Simulation summary

hybrid DFT (HSE06) gives monoclinic ordered Mg0.5Hg0.25Zn0.25Te0.25S0.75 (space group Cm) (remark: doubtful: it includes the strain energy of another functional's geometry) a ΔH_mix relative to Mg2HgZnS4 (I-42m) and Mg2HgZnTe4 (I-42m) of 28.52 meV per atom.